HSE06 hybrid DFT predicts that NbIrTiAl (space group F-43m) (at the lattice parameters of NbIrCuAl) has a lowest zone-center optical phonon frequency (negative if imaginary) of 201.5 cm⁻¹.
DFT (PBEsol) predicts that Ta2Pt (space group I4/mmm) has an elastic stiffness c44 of 84.29 GPa.
HSE06 hybrid DFT predicts that ordered Ba0.5Sr0.5InN (space group Imma) has a near-Fermi-level density of states (DOS, window half-width ≈ 0.4 eV) of 0.156 states/eV per atom.
r2SCAN meta-GGA predicts that CuAgCdSnS2Te2 (space group C2) has a formation energy per atom of -0.35 eV atom⁻¹.
DFT-LDA gives V3Cu (space group Cmmm) a volume of 12.2 Å^3/atom.
HSE06 hybrid DFT gives Ca2SnTe3 (space group Immm) (-2% uniaxial strain along [010]) a computed VBM–CBM gap of 1.53 eV.
r2SCAN meta-GGA predicts that Na8SeS3 (space group Pm-3m) has an excess enthalpy over a mechanical mixture of Fm-3m Na2Se and Fm-3m Na2S of 3.812 meV per atom.
DFT (PBEsol) predicts that W3Fe (space group Fm-3m) (remark: not the ground state) has a volume of 14.6 Å^3/atom.
PET-OMat-S (machine-learned potential) predicts that Y2HfNbSi2 (space group P-4m2) has a lowest zone-center optical phonon frequency (negative if imaginary) of 117.3 cm⁻¹.
BLYP+D3(BJ) gives GaAlNP (space group R3m) (+1% biaxial strain in the (0001) plane) a volume of 16.1 Å^3/atom.
r2SCAN meta-GGA gives ordered Rb0.5K0.5S3 (space group C2/m) a crystallographic density Dx of 2.306 g cm⁻³, a mean distance to the closest neighbouring atom of 2.283 Å, a cell parameter a of 8.978 Å, a lattice parameter b of 6.216 Å, a cell length c of 8.210 Å and an angle between the a and c axes of the conventional cell of 95.09 °.
RPA@r2SCAN gives InNbO4 (space group Pnc2) a formation energy per atom of -2.42 eV atom⁻¹.
GFN1-xTB (tight binding) gives Sn3GeSi6 (space group R3m) a lowest zone-center optical phonon frequency (negative if imaginary) of 30.24 cm⁻¹.
HISS+SOC gives Y3AsTe2 (space group P-3m1) ((0001) plane strained biaxially by -0.75%) a computed VBM–CBM gap of 0.00 eV.
BEEF-vdW gives Tl2Pb2S3 (space group C2/m) a CBM effective mass of 0.25 m₀.
DFT (PBEsol) predicts that ScSbNi2O6 (space group R3) (remark: not the ground state) has a net spin moment of 0.40 Bohr magnetons per atom.
DFT (PBEsol) gives L12 ZrIr3 (space group Pm-3m) a lowest zone-center optical phonon frequency (negative if imaginary) of 142.5 cm⁻¹.
SevenNet-l3i5 (machine-learned potential) gives SrHOBr (space group P63mc) a volume of 20.8 Å^3/atom.
DFT-LDA predicts that MoZn2Al (space group P4/mmm) (shear strain of +1.5% between the [100] and [001] directions) has a lowest zone-center optical phonon frequency (negative if imaginary) of 166.8 cm⁻¹.
HSE06 hybrid DFT gives PdNi3Si4 (space group Amm2) a computed VBM–CBM gap of 0.00 eV.
r2SCAN meta-GGA gives InGa2 (space group R-3m) a cell parameter a of 4.193 Å, a cell length c of 13.54 Å and a crystallographic density Dx of 6.144 g cm⁻³.
r2SCAN meta-GGA gives CoCuSn4 (space group P4/mmm) a c-axis resistivity scaling figure of merit (ρ0λ) of 13.46 10⁻¹⁶ Ω m².
r2SCAN meta-GGA predicts that LaScS3 (space group Cmcm) has a volume of 22.3 Å^3/atom.
LAK predicts that Ca3InO (space group Pm-3m) has a volume of 23.7 Å^3/atom.